Simulation summary

At the r2SCAN+rVV10 level, cubic Pb2 Rb2 Se3 in I2<sub>1</sub>3 shows an E<sub>form</sub> of -0.89 eV/atom.